Computed values

r²SCAN with HSE06 band edges predicts that carbon replacing oxygen in rutile germanium oxide (with the pure elements as reservoirs) (remark: not checked against measurements) has a defect formation energy at mid-gap of 7.54 eV and an energetically most favorable charge state, Fermi level halfway between VBM and CBM of 0.00 e.
rev-vdW-DF2 with HSE06 band edges gives Cd on Al's site in InAl7N8 (Cm) (an ordered alloy, on the 2a site with 4 N neighbours at a mean 1.91 Å, with the pure elements as reservoirs) (remark: not converged with the cell's size; not checked against measurements) a defect formation energy at mid-gap of 4.68 eV and an energetically most favorable charge state, Fermi level halfway between VBM and CBM of -1 e.
HSE06 predicts that beryllium replacing gallium in CuAu-ordered Ga₀.₅Al₀.₅As (an ordered alloy, with the pure elements as reservoirs) (remark: not checked against measurements) has a defect formation energy at mid-gap of 0.42 eV, an energetically most favorable charge state, Fermi level halfway between VBM and CBM of -1 e and a formation energy at the VBM for charge state -1 of 1.34 eV.
HSE06 gives boron replacing silicon in 3C-silicon carbide (with the pure elements as reservoirs) (remark: not checked against measurements) a defect formation energy at mid-gap of 2.33 eV, an energetically most favorable charge state, Fermi level halfway between VBM and CBM of -1 e, a formation energy at the VBM for charge state 0 of 3.04 eV and a formation energy at the VBM for charge state -1 of 3.45 eV.
r²SCAN+rVV10 with HSE06 band edges predicts that carbon at an interstitial site in monoclinic arsenic(III) selenide (P2₁/c) (with the pure elements as reservoirs) (remark: a lower state may be missing; not checked against measurements) has a defect formation energy at mid-gap of 2.98 eV and an energetically most favorable charge state, Fermi level halfway between VBM and CBM of 0.00 e.
r²SCAN with HSE06 band edges gives Sc on Zn's site in ZnInGaO4 (R3m) (with the pure elements as reservoirs) (remark: not checked against measurements) a defect formation energy at mid-gap of -5.97 eV and an energetically most favorable charge state, Fermi level halfway between VBM and CBM of 1 e.
HSE06 gives indium replacing titanium in rutile titania (P4₂/mnm) (with the pure elements as reservoirs) (remark: a lower state may be missing; a hybrid suits this metal reservoir poorly; not checked against measurements) a defect formation energy at mid-gap of 5.74 eV, an energetically most favorable charge state, Fermi level halfway between VBM and CBM of -1 e, a formation energy at the VBM for charge state +1 of 7.13 eV, a formation energy at the VBM for charge state 0 of 7.19 eV and a formation energy at the VBM for charge state -1 of 7.44 eV.
HSE06 predicts that silicon replacing molybdenum in 2H-molybdenum(IV) sulfide (with the pure elements as reservoirs) (remark: a hybrid suits this metal reservoir poorly; not checked against measurements) has a defect formation energy at mid-gap of 3.90 eV, an energetically most favorable charge state, Fermi level halfway between VBM and CBM of -1 e, a formation energy at the VBM for charge state 0 of 4.33 eV, a formation energy at the VBM for charge state -1 of 4.62 eV and a formation energy at the VBM for charge state -2 of 5.41 eV.
HSE06 predicts that oxygen at an interstitial site in rutile magnesium fluoride (P4₂/mnm) (with the pure elements as reservoirs) (remark: a lower state may be missing; not checked against measurements) has a defect formation energy at mid-gap of 3.80 eV, an energetically most favorable charge state, Fermi level halfway between VBM and CBM of 0.00 e, a formation energy at the VBM for charge state +1 of 2.24 eV, a formation energy at the VBM for charge state 0 of 3.80 eV and a formation energy at the VBM for charge state -1 of 8.68 eV.
rev-vdW-DF2 with HSE06 band edges predicts that interstitial Na in trigonal Te (P3121) (with the pure elements as reservoirs) (remark: an unsure finite-size correction; a lower state may be missing; not checked against measurements) has a defect formation energy at mid-gap of -0.52 eV and an energetically most favorable charge state, Fermi level halfway between VBM and CBM of 1 e.
HSE06 predicts that arsenic at an interstitial site in monoclinic gallia (with the pure elements as reservoirs) (remark: a lower state may be missing; not checked against measurements) has a defect formation energy at mid-gap of 3.15 eV, an energetically most favorable charge state, Fermi level halfway between VBM and CBM of 3 e, a formation energy at the VBM for charge state +3 of -3.19 eV, a formation energy at the VBM for charge state +1 of 2.62 eV and a formation energy at the VBM for charge state -1 of 9.51 eV.
HSE06 predicts that interstitial Mg in cubic Y2O3 (Ia-3) (with the pure elements as reservoirs) (remark: a lower state may be missing; not checked against measurements) has a defect formation energy at mid-gap of -0.09 eV, an energetically most favorable charge state, Fermi level halfway between VBM and CBM of 2 e, a formation energy at the VBM for charge state +2 of -5.74 eV, a formation energy at the VBM for charge state +1 of -1.00 eV and a formation energy at the VBM for charge state 0 of 3.99 eV.
rev-vdW-DF2 with HSE06 band edges predicts that silicon replacing scandium in ordered Sc₀.₁₂₅Al₀.₈₇₅N (Cm) (an ordered alloy, with the pure elements as reservoirs) (remark: not checked against measurements) has a defect formation energy at mid-gap of -0.01 eV and an energetically most favorable charge state, Fermi level halfway between VBM and CBM of 1 e.
r²SCAN with HSE06 band edges predicts that indium replacing zirconium in ordered Hf₀.₅Zr₀.₅O₂ (Cmmm) (with the pure elements as reservoirs) (remark: not checked against measurements) has a defect formation energy at mid-gap of 5.87 eV and an energetically most favorable charge state, Fermi level halfway between VBM and CBM of -1 e.
HSE06 predicts that Se on As's site in zinc-blende AlAs (F-43m) (with the pure elements as reservoirs) (remark: not checked against measurements) has a defect formation energy at mid-gap of -0.37 eV, an energetically most favorable charge state, Fermi level halfway between VBM and CBM of 1 e and a formation energy at the VBM for charge state +1 of -1.42 eV.
r²SCAN with HSE06 band edges predicts that Se on O's site in alpha-Al2O3 (R-3c) (with the pure elements as reservoirs) (remark: not checked against measurements) has a defect formation energy at mid-gap of 9.56 eV and an energetically most favorable charge state, Fermi level halfway between VBM and CBM of 0.00 e.
r²SCAN+rVV10 with HSE06 band edges gives zinc at an interstitial site in α-germanium monoselenide (Pnma) (with the pure elements as reservoirs) (remark: a lower state may be missing; not checked against measurements) a defect formation energy at mid-gap of 0.98 eV and an energetically most favorable charge state, Fermi level halfway between VBM and CBM of 0.00 e.
HSE06 predicts that ruthenium replacing germanium in α-germanium monotelluride (with the pure elements as reservoirs) (remark: a hybrid suits this metal reservoir poorly; not checked against measurements) has a defect formation energy at mid-gap of 0.40 eV, an energetically most favorable charge state, Fermi level halfway between VBM and CBM of 0.00 e, a formation energy at the VBM for charge state 0 of 0.40 eV, a formation energy at the VBM for charge state -3 of 1.67 eV and a formation energy at the VBM for charge state -4 of 2.33 eV.
rev-vdW-DF2 with HSE06 band edges gives S on N's site in Ta3N5 (Cmcm) (on the 8f site with 3 Ta neighbours at a mean 2.01 Å, with the pure elements as reservoirs) (remark: not converged with the cell's size; not checked against measurements) a defect formation energy at mid-gap of 0.69 eV and an energetically most favorable charge state, Fermi level halfway between VBM and CBM of 1 e.
r²SCAN with HSE06 band edges predicts that interstitial K in GeSi3 (P-4m2) (an ordered alloy, with the pure elements as reservoirs) (remark: a lower state may be missing; not checked against measurements) has a defect formation energy at mid-gap of 3.86 eV and an energetically most favorable charge state, Fermi level halfway between VBM and CBM of 1 e.
HSE06 predicts that potassium replacing zirconium in ferroelectric orthorhombic zirconium oxide (with the pure elements as reservoirs) (remark: a hybrid suits this metal reservoir poorly; not checked against measurements) has a defect formation energy at mid-gap of 8.53 eV, an energetically most favorable charge state, Fermi level halfway between VBM and CBM of -3 e, a formation energy at the VBM for charge state 0 of 12.46 eV, a formation energy at the VBM for charge state -1 of 13.54 eV and a formation energy at the VBM for charge state -3 of 16.82 eV.
r²SCAN with HSE06 band edges gives Fe on C's site in C (Fd-3m) (with the pure elements as reservoirs) (remark: not converged with the cell's size; not checked against measurements) a defect formation energy at mid-gap of 6.32 eV and an energetically most favorable charge state, Fermi level halfway between VBM and CBM of 0.00 e.
HSE06 predicts that As on Zr's site in Pb2ZrTiO6 (R3m) (with the pure elements as reservoirs) (remark: a hybrid suits this metal reservoir poorly; not checked against measurements) has a defect formation energy at mid-gap of 7.34 eV, an energetically most favorable charge state, Fermi level halfway between VBM and CBM of 1 e, a formation energy at the VBM for charge state +1 of 5.38 eV and a formation energy at the VBM for charge state -1 of 9.47 eV.
rev-vdW-DF2 with HSE06 band edges predicts that oxygen replacing nitrogen in alpha-silicon nitride (on the 6c site with 3 Si neighbours at a mean 1.73 Å, with the pure elements as reservoirs) (remark: not checked against measurements) has a defect formation energy at mid-gap of -0.70 eV and an energetically most favorable charge state, Fermi level halfway between VBM and CBM of 1 e.
r²SCAN with HSE06 band edges predicts that B on O's site in YAG (Y3Al5O12) (Ia-3d) (with the pure elements as reservoirs) (remark: an unsure finite-size correction; not checked against measurements) has a defect formation energy at mid-gap of 7.33 eV and an energetically most favorable charge state, Fermi level halfway between VBM and CBM of 3 e.
rev-vdW-DF2 with HSE06 band edges gives tantalum replacing tin in rutile stannic oxide (P4₂/mnm) (with the pure elements as reservoirs) (remark: not checked against measurements) a defect formation energy at mid-gap of -5.19 eV and an energetically most favorable charge state, Fermi level halfway between VBM and CBM of 1 e.
r²SCAN with HSE06 band edges gives rhenium replacing zinc in ZnO (zinc(II) oxide) (with the pure elements as reservoirs) (remark: an unsure finite-size correction; not checked against measurements) a defect formation energy at mid-gap of 1.50 eV and an energetically most favorable charge state, Fermi level halfway between VBM and CBM of 3 e.
HSE06 predicts that magnesium replacing arsenic in alpha-arsenic(III) telluride (C2/m) (on the 4i site with 6 Te neighbours at a mean 2.88 Å, with the pure elements as reservoirs) (remark: not checked against measurements) has a defect formation energy at mid-gap of -1.82 eV, an energetically most favorable charge state, Fermi level halfway between VBM and CBM of -1 e and a formation energy at the VBM for charge state -1 of -1.44 eV.
rev-vdW-DF2 with HSE06 band edges predicts that argon at an interstitial site in bixbyite indium sesquioxide (Ia3̄) (with the pure elements as reservoirs) (remark: a lower state may be missing; not checked against measurements) has a defect formation energy at mid-gap of 5.07 eV and an energetically most favorable charge state, Fermi level halfway between VBM and CBM of 0.00 e.
r²SCAN with HSE06 band edges gives platinum at an interstitial site in AlN (aluminum nitride) (with the pure elements as reservoirs) (remark: a lower state may be missing; not checked against measurements) a defect formation energy at mid-gap of 7.73 eV and an energetically most favorable charge state, Fermi level halfway between VBM and CBM of 0.00 e.
r²SCAN with HSE06 band edges predicts that potassium replacing hafnium in polar orthorhombic hafnium dioxide (Pca2₁) (with the pure elements as reservoirs) (remark: not converged with the cell's size; not checked against measurements) has a defect formation energy at mid-gap of 7.99 eV and an energetically most favorable charge state, Fermi level halfway between VBM and CBM of -3 e.
rev-vdW-DF2 with HSE06 band edges gives magnesium replacing tin in alpha-stannous oxide (P4/nmm) (with the pure elements as reservoirs) (remark: an unsure finite-size correction; not checked against measurements) a defect formation energy at mid-gap of -1.94 eV and an energetically most favorable charge state, Fermi level halfway between VBM and CBM of 0.00 e.